First-principles data

Q: What does DFT-r2SCAN give for the 6H-SiC(0001)/PdSn4 interface?
A: The specific interface energy γi is 1.45 J/m^2.

Task: estimate the r²SCAN+rVV10 result for P-3m1 HfS2(0001) on R-3m Ba3Nb2O8(0001).
Answer: interface separation energy 0.33 J/m^2, shortest interfacial contact distance 3.46 Å and interface dipole 0.98 eV

Q: What does DFT-r2SCAN give for the InP(001)/Y2C interface?
A: The specific interface energy γi is -2.36 J/m^2.

Q: What does r²SCAN+rVV10 give for R-3m Sb2Te3(0001) on F-43m AlP(110)?
A: The interface separation energy is 0.34 J/m^2, the shortest interfacial contact distance is 2.93 Å and the interface dipole is -0.61 eV.

Task: estimate the r²SCAN with HSE06 band edges result for the Ge(110)/Pt2Sn3 interface (remark: this method failed its lab check).
Answer: n-type barrier height 0.66 eV and p-type barrier height 0.00 eV

Q: What does r²SCAN with hybrid band edges give for a film of Ca0.8Sc0.2O1.1 on GaN (remark: a learned potential made the glass)?
A: The barrier height for holes going from the semiconductor to the insulator is 0.86 eV.

Q: What does r²SCAN+rVV10 with HSE06 band edges give for Pnma TiB(101) on Fm-3m Mg2Ge(111) (remark: this method failed a lab check: a barrier's change between two metals on one substrate)?
A: The n-type barrier height is -0.10 eV and the p-type barrier height is 0.52 eV.

Q: What does r²SCAN+rVV10 give for the Ni2Ge(001)/Ta3N5(001) interface?
A: The shortest interfacial contact distance is 1.92 Å and the interface dipole is 1.32 eV.

Q: What does DFT-r2SCAN give for an Al3Nb gate on SiO2 (remark: a learned potential made the glass)?
A: The effective gate work function φm,eff is 3.860 eV, the workfunction of the detached gate metal is 4.217 eV and the rigid work of separation is 0.555 J/m^2.

Task: estimate the r²SCAN+rVV10 result for the monoclinic MoO2(010)/MgO2H2(0001) interface.
Answer: shortest interfacial contact distance 1.97 Å and interface dipole 1.65 eV

Q: What does r²SCAN+rVV10 with HSE06 band edges give for ScAlN2(100) [wurtzite (11-20)] on SrZnO2(001)?
A: The barrier height for holes going from the film to the substrate is 1.69 eV and the barrier height for electrons going from the substrate to the film is 2.04 eV.

Task: estimate the HSE06 with spin–orbit coupling result for a Ga0.625In0.375P/Ga0.1875Al0.8125As heterostructure on GaAs0.875Sb0.125(001).
Answer: barrier height for electrons going from the first layer to the second layer 0.043 eV, barrier height for holes going from the first layer to the second layer 0.067 eV, calculated band gap of the first layer 1.803 eV and calculated band gap of the second layer 1.913 eV

Task: estimate the r²SCAN+rVV10 result for Fm-3m Co(110) on I-43d Th3P4(110) (remark: this method failed a lab check: work of separation).
Answer: interface separation energy 2.86 J/m^2

Q: What does r²SCAN+rVV10 give for Ag(111) on LaAlO3(11−20) (rhombohedral perovskite structure) (remark: this method failed a lab check: a work of adhesion's change between two substrates)?
A: The work of interfacial separation per unit area is 0.77 J/m^2, the work of adhesion Wad (at most 2γ_metal) is 0.77 J/m^2 and the contact angle is 112 deg.

Q: What does r²SCAN+rVV10 with HSE06 band edges give for In(101) deposited on AlInAs2(112) [zincblende (110)] (remark: this method failed a lab check: a barrier's change between two metals on one substrate)?
A: The n-type barrier height is 0.75 eV and the p-type barrier height is 0.65 eV.

Task: estimate the DFT-r2SCAN result for the 4H-SiC(000-1)/Sc3RuC4 interface.
Answer: specific interface energy γi 1.65 J/m^2

Task: estimate the DFT-r2SCAN result for a crystalline RuV gate on Al2O3, with 2 O/nm² at the interface (remark: a learned potential made the glass; this method failed its lab check).
Answer: effective gate work function φm,eff 4.414 eV

Q: What does r²SCAN with HSE06 band edges give for the AlSb(110)/C49-TiSi2 interface (remark: this method failed a lab check: a barrier's change between two contacts on one III–V crystal; this method failed a lab check: a barrier's change between two nitrides or other such compounds on Si or Ge)?
A: The n-type barrier height is 0.76 eV and the p-type barrier height is 0.81 eV.

Task: estimate the r²SCAN+rVV10 result for R-3m Ti5Al2C3(0001) on F-43m BAs(110) (remark: this method failed a lab check: work of separation).
Answer: interface separation energy 3.63 J/m^2

Q: What does r²SCAN+rVV10 give for the TaB2(0001)/rhombohedral Al2O3(0001) interface?
A: The shortest interfacial contact distance is 2.61 Å and the interface dipole is 1.34 eV.

Q: What does DFT-r2SCAN give for the GaN(0001)/HfB2 interface?
A: The specific interface energy γi is -0.33 J/m^2.

Task: estimate the r²SCAN+rVV10 with HSE06 band edges result for cubic SrZrO3(110) on AlAs(110).
Answer: barrier height for holes going from the film to the substrate -2.92 eV and barrier height for electrons going from the substrate to the film -0.05 eV

Task: estimate the DFT-r2SCAN result for the InAs(110)/IrSn2 interface.
Answer: specific interface energy γi 0.70 J/m^2

Q: What does r²SCAN+rVV10 give for Pm-3m TbMg(100) on Cmc21 Y3GaO6(110) (remark: this method failed a lab check: work of separation)?
A: The interface separation energy is 1.63 J/m^2.